Task: estimate the DFT-r2SCAN result for Nb3F14 (C2/m).
Answer: energy of formation -3.3 eV/atom